First-principles data

Calculations on the reaction H* + H* → H2(g) (recombinative desorption) at neighbouring atoms of two dimers in one row (Si-H and Si-H) on otherwise clean Si(001)-2×1 with in-plane strain ε∥ = +3.0% (lateral cell area of 2.51 nm²) with transition-state theory on HSE06-D3(BJ)//r2SCAN+rVV10 (remark: r2SCAN+rVV10 missed its lab check on barriers; a bare dimer is flat rather than buckled in some state; on this stretched face a flat dimer may be lower) yield a log10[k(400 °C)/s⁻¹] of -2.5, a log10[k(600 °C)/s⁻¹] of 1.3, a log10[k(800 °C)/s⁻¹] of 3.7 and a log10[k(1000 °C)/s⁻¹] of 5.3.
Calculations on the reaction O-H* + (O)2SiCl2* → (O)3SiCl* + HCl (later ligand exchange; following O-H* + SiCl4 → O-SiCl3* + HCl and then O-H* + O-SiCl3* → (O)2SiCl2* + HCl; the grafted Si is bonded to two O of the surface) on OH-terminated amorphous SiO₂ (4.1 OH/nm²) (lateral cell area of 1.45 nm²) with transition-state theory on RPBE//r2SCAN+rVV10 (remark: r2SCAN+rVV10 missed its lab check on barriers; a higher saddle may lie on the way; may be largely strain; one patch of a glass that a learned potential made) yield a log10[k(100 °C)/s⁻¹] of -16.5, a log10[k(200 °C)/s⁻¹] of -10.5, a log10[k(300 °C)/s⁻¹] of -6.5 and a log10[k(400 °C)/s⁻¹] of -3.8.
With transition-state theory on r2SCAN+rVV10, we obtain for the reaction Si2H6(g) → Si2H5* + H* (dissociative adsorption; Si2H5 goes to the Ge atom and H to the Si atom) at the two atoms of one dimer (bare Si and bare Ge) on clean Si(001)-(2×1) (lateral cell area of 2.36 nm²) (remark: this method missed its lab check on barriers) a log10(k/s⁻¹) from the adsorbed state at 800 °C of 10.4 and a log10(k/s⁻¹) from the adsorbed state at 1000 °C of 10.6.